| compound | space group | case | method | result |
|---|---|---|---|---|
| In₂Ga₃As₃Bi₂ | R3m | - | optB86b-vdW | mean density of states in a window of roughly ±0.2 eV centred on EF 0.125 states/eV per atom |
| LaIrPt | Imma | on the lattice of LaIrNi | DFT (r2SCAN) | mean density of states in a window of roughly ±0.2 eV centred on EF 0.585 states/eV per atom; direction-averaged Drude plasma frequency 3.989 eV; orientation-averaged ρλ product 14.09 10⁻¹⁶ Ω m² |
| Mo2Si3C5 | R3m | - | rev-vdW-DF2 | mean density of states in a window of roughly ±0.2 eV centred on EF 0.375 states/eV per atom |
| antiperovskite InLa₃O | Pm3̄m | at 1 gigapascals | DFT-PBEsol | mean density of states in a window of roughly ±0.2 eV centred on EF 0.615 states/eV per atom |
| CaCo₂SiSn | I4mm | - | hybrid DFT (HSE06) | mean density of states in a window of roughly ±0.2 eV centred on EF 0.231 states/eV per atom |
| Al₃NiRu₂ | P3̄m1 | at 2.5 gigapascals | HSE12s | mean density of states in a window of roughly ±0.2 eV centred on EF 0.177 states/eV per atom |
| Sn₂AgPd₂ | P3̄m1 | - | r2SCAN+D3(BJ) | mean density of states in a window of roughly ±0.2 eV centred on EF 0.282 states/eV per atom |
| Pt₈Zr | I4/mmm | in the WPt₈ lattice | r2SCAN+SOC | mean density of states in a window of roughly ±0.2 eV centred on EF 0.847 states/eV per atom |
| GaZn₂Ca₃ | P4/mmm | ε_biax = +1% in the (100) plane, all other strains zero | WC | mean density of states in a window of roughly ±0.2 eV centred on EF 0.518 states/eV per atom; E_strain 1.346 meV atom⁻¹; average in-plane stress (tensile positive) 0.928 GPa |
| Sc2PdCu | P4/mmm | - | PBEsol+SOC | mean density of states in a window of roughly ±0.2 eV centred on EF 0.719 states/eV per atom |
| ZnZr₂ | I4/mmm | - | OFR2 | mean density of states in a window of roughly ±0.2 eV centred on EF 1.032 states/eV per atom; Fermi-surface average of vF 3.217 10⁵ m/s |
| LiAuNb | Cmme | at 3 gigapascals | SG4 | mean density of states in a window of roughly ±0.2 eV centred on EF 0.477 states/eV per atom |
| Y2Ni3P4 | P-4m2 | - | hybrid DFT (HSE06) | mean density of states in a window of roughly ±0.2 eV centred on EF 0.229 states/eV per atom |
| B1 cadmium selenide | - | - | vdW-DF3-opt1 | mean density of states in a window of roughly ±0.2 eV centred on EF 0.337 states/eV per atom; Fermi-surface average of vF 4.206 10⁵ m/s |
| RhIrSrSe₆ | P312 | - | DFT (LDA) | mean density of states in a window of roughly ±0.2 eV centred on EF 0.394 states/eV per atom |
| AgPtMo₂ | Pmm2 | - | LAK | mean density of states in a window of roughly ±0.2 eV centred on EF 0.505 states/eV per atom; Fermi-surface average of vF 4.517 10⁵ m/s |
| Li5AgCu4 | Cmmm | - | HSE12 | mean density of states in a window of roughly ±0.2 eV centred on EF 0.254 states/eV per atom |
| Hf2PtAl3 | Cmmm | - | DFT (LDA) | mean density of states in a window of roughly ±0.2 eV centred on EF 0.536 states/eV per atom |
| tantalum nitride (TaN) | Pm3̄m | - | optPBE-vdW | mean density of states in a window of roughly ±0.2 eV centred on EF 0.758 states/eV per atom |
| CuRhZr₄ | Cmmm | in the Ti₄RhCu lattice | optB86b-vdW | mean density of states in a window of roughly ±0.2 eV centred on EF 0.442 states/eV per atom |
| NiIn4 | Pm-3m | - | SCAN | mean density of states in a window of roughly ±0.2 eV centred on EF 0.502 states/eV per atom |
| ZnNi₃ | P4/mmm | - | r2SCAN+SOC | mean density of states in a window of roughly ±0.2 eV centred on EF 0.932 states/eV per atom; largest atomic spin magnetic moment 0.802 μ_B; largest magnitude of the atomic orbital moment μL 0.054 μ_B |
| A15 SnMo₃ | - | (001) in-plane biaxial strain of -3% | TM | mean density of states in a window of roughly ±0.2 eV centred on EF 0.577 states/eV per atom |
| Zr₃N₂ | R3̄m | uniaxial strain ∥ [11̄00]: +2.4%, transverse dimensions constant | DFT (LDA) | mean density of states in a window of roughly ±0.2 eV centred on EF 0.536 states/eV per atom |
| AlRh₂Ti | Fm3̄m | - | WC | mean density of states in a window of roughly ±0.2 eV centred on EF 0.848 states/eV per atom; Fermi-surface average of vF 2.573 10⁵ m/s |
| Ge₇C | Amm2 | - | PBEsol+D3(BJ) | mean density of states in a window of roughly ±0.2 eV centred on EF 0.135 states/eV per atom |
| InBaSi₂Ge | Imm2 | - | hybrid DFT (HSE06) | mean density of states in a window of roughly ±0.2 eV centred on EF 0.290 states/eV per atom |
| InCuAuHf | F4̄3m | in the HfPdCuIn lattice | DFT (r2SCAN) | mean density of states in a window of roughly ±0.2 eV centred on EF 0.300 states/eV per atom; Fermi-surface average of vF 7.761 10⁵ m/s; direction-averaged Drude plasma frequency 5.562 eV; orientation-averaged ρλ product 13.44 10⁻¹⁶ Ω m² |
| Sc₃Se₂Te₂ | C2/m | - | hybrid DFT (HSE06) | mean density of states in a window of roughly ±0.2 eV centred on EF 0.332 states/eV per atom; Voigt–Reuss–Hill shear modulus 33.91 GPa; Young's modulus (Voigt–Reuss–Hill average) 82.71 GPa; VRH Poisson's ratio 0.219; longitudinal wave velocity of the polycrystalline aggregate 4.322 km/s; transverse elastic wave velocity in the polycrystal 2.591 km/s |
| AlNiSc₂ | P4/mmm | - | DFT (LDA) | mean density of states in a window of roughly ±0.2 eV centred on EF 0.623 states/eV per atom; Fermi-surface average of vF 3.499 10⁵ m/s |
| tungsten digermanide (WGe₂) | I4/mmm | -1% [110] uniaxial strain | DFT-PBEsol | mean density of states in a window of roughly ±0.2 eV centred on EF 0.291 states/eV per atom; Fermi-surface average of vF 4.667 10⁵ m/s; E_strain 1.930 meV atom⁻¹; uniaxial normal stress (compression negative) -4.121 GPa |
| Ga5N3PAs | Imm2 | - | DFT (r2SCAN) | mean density of states in a window of roughly ±0.2 eV centred on EF 0.058 states/eV per atom |